GaAlN2 (space group P3m1), +1% uniaxial strain along [1-100] | DFT-PBEsol | mean lateral strain ε_lat: -0.243 %
YSc2InN4 (space group I4/mmm), -4.5% uniaxial strain along [110] | DFT-PBE | mean lateral strain ε_lat: 1.040 %
cobalt(II) selenide (CoSe) (space group No. 194), ε_[0001] = +1.5%, uniaxial | DFT-PBEsol | mean lateral strain ε_lat: -0.471 %
ZnMgSe₂ (space group No. 160), ε_[0001] = +3%, uniaxial | DFT-PBEsol | mean lateral strain ε_lat: -0.794 %
Ni₃Pt₄CoSi₈ (space group No. 6), ε_[001] = +1.6%, uniaxial | DFT-PBE | mean lateral strain ε_lat: -0.493 %
CeLaBr₆ (space group No. 174), ε_[0001] = -1.5%, uniaxial | DFT-PBE | mean lateral strain ε_lat: 0.932 %
GaS (space group R-3m), -2% uniaxial strain along [1-100] | PBE+D3(BJ) | mean lateral strain ε_lat: 0.479 %
NbSiC2 (space group P3m1), +1.5% uniaxial strain along [1-100] | DFT-PBEsol | mean lateral strain ε_lat: -0.362 %